| compound | symmetry | case | theory | result |
|---|---|---|---|---|
| La3FeO6 | Cmc21 | spins alternating (001) planes | PBEsol | theoretical density 6.126 g/cm3; average nearest-neighbor distance 2.114 angstrom |
| FrRb2NbTe4 | I-42m, #121 | - | HSE06 | theoretical density 4.412 g/cm3; average nearest-neighbor distance 3.026 angstrom; unit-cell parameter a 8.918 angstrom; c lattice constant 9.440 angstrom; average of the 4 shortest interatomic distances from the Nb site 2.615 angstrom |
| Pb3Ge6C | R3m, #160 | - | PBEsol | theoretical density 8.073 g/cm3; average nearest-neighbor distance 2.584 angstrom; unit-cell parameter a 3.236 angstrom; c lattice constant 72.78 angstrom; avg. 1NN shell distance (Pb site) 3.065 angstrom |
| Ba2SnTiO6 | P4/mmm | started as Pmm2 | r2SCAN | theoretical density 6.629 g/cm3; average nearest-neighbor distance 2.176 angstrom; unit-cell parameter a 5.744 angstrom; c lattice constant 4.079 angstrom; minimum pair distance r_min around Sn sites 2.039 angstrom |